Computed values

transition-state theory on r2SCAN+rVV10 (no better than guessing on published processes) gives the initial uptake of MoOCl4 after the inhibitor acetic acid (100 Pa; a layer with a one-molecule gap in each cell wherever it stays) on bare TiN(100) versus amorphous SiO₂ with 4.1 OH per nm² (precursor gas at 10 Pa) (remark: this method missed its lab check on sticking probabilities; first steps on ideal surfaces, not a film's selectivity; one patch of a glass that a learned potential made; the slab has a lower form; this approach missed its lab check on selectivity; uptake on TiN(100) is rough) a log10 of the uptake rate on TiN(100) over that on SiO₂ at 250 °C of 6.2.